* ZrCuAgZn (F-43m, #216): r²SCAN mean Bader basin volume (Zr) 14.5 Å³, mean Bader basin volume (Cu) 15.3 Å³, mean Bader basin volume (Ag) 18.7 Å³, mean Bader basin volume (Zn) 15.2 Å³
* Sr2Zr2Sb2OF2 (I4/mmm, #139): r²SCAN mean Bader basin volume (Sr) 18.5 Å³, mean Bader basin volume (Zr) 14.9 Å³, mean Bader basin volume (Sb) 42.1 Å³, mean Bader basin volume (O) 13.4 Å³, mean Bader basin volume (F) 14.8 Å³
* Y5As4Se (Immm, #71): r²SCAN mean Bader basin volume (Y) 15.7 Å³, mean Bader basin volume (As) 33.7 Å³, mean Bader basin volume (Se) 32.4 Å³
* LiCaMoO4Cl (P21/m, #11): r²SCAN mean Bader basin volume (Li) 3.5 Å³, mean Bader basin volume (Ca) 12.5 Å³, mean Bader basin volume (Mo) 11.1 Å³, mean Bader basin volume (O) 18.8 Å³, mean Bader basin volume (Cl) 33.4 Å³
* Na2TbYSe4 (P2/m, #10): r2SCAN+rVV10 mean Bader basin volume (Na) 9.5 Å³, mean Bader basin volume (Tb) 16.7 Å³, mean Bader basin volume (Y) 15.1 Å³, mean Bader basin volume (Se) 37.7 Å³
* MgPt5Zn2 (I4/mmm, #139): r²SCAN mean Bader basin volume (Mg) 5.1 Å³, mean Bader basin volume (Pt) 18.6 Å³, mean Bader basin volume (Zn) 9.8 Å³
* terbium metal (R-3m, #166): r²SCAN mean Bader basin volume (Tb) 32.5 Å³
* ZrRh4Zn2Sn (P4/mmm, #123): r²SCAN mean Bader basin volume (Zr) 12.2 Å³, mean Bader basin volume (Rh) 17.7 Å³, mean Bader basin volume (Zn) 11.6 Å³, mean Bader basin volume (Sn) 14.9 Å³
* K3PuCl6 (R-3): r2SCAN+U mean Bader basin volume (K) 22.0 Å³, mean Bader basin volume (Pu) 20.6 Å³, mean Bader basin volume (Cl) 37.2 Å³
* Ta2WMo8 (C2/m): r²SCAN mean Bader basin volume (Ta) 15.5 Å³, mean Bader basin volume (W) 16.9 Å³, mean Bader basin volume (Mo) 16.1 Å³
* HfNbNi2Si4 (P4mm, #99): r²SCAN mean Bader basin volume (Hf) 13.4 Å³, mean Bader basin volume (Nb) 13.9 Å³, mean Bader basin volume (Ni) 11.9 Å³, mean Bader basin volume (Si) 15.7 Å³
* Sc14ZrNb (Amm2, #38): r²SCAN mean Bader basin volume (Sc) 20.7 Å³, mean Bader basin volume (Zr) 43.5 Å³, mean Bader basin volume (Nb) 47.0 Å³
* Na2AlUS5 (Cmc21, #36): r²SCAN mean Bader basin volume (Na) 10.3 Å³, mean Bader basin volume (Al) 5.5 Å³, mean Bader basin volume (U) 18.5 Å³, mean Bader basin volume (S) 34.5 Å³
* RbPbClF2 (Cmcm, #63): r²SCAN mean Bader basin volume (Rb) 24.9 Å³, mean Bader basin volume (Pb) 24.3 Å³, mean Bader basin volume (Cl) 35.6 Å³, mean Bader basin volume (F) 15.3 Å³
* PaIO6 (R-3, #148): r²SCAN mean Bader basin volume (Pa) 15.9 Å³, mean Bader basin volume (I) 8.2 Å³, mean Bader basin volume (O) 15.9 Å³
* Nb3V3Rh2 (Pmm2): r²SCAN mean Bader basin volume (Nb) 14.9 Å³, mean Bader basin volume (V) 11.9 Å³, mean Bader basin volume (Rh) 21.1 Å³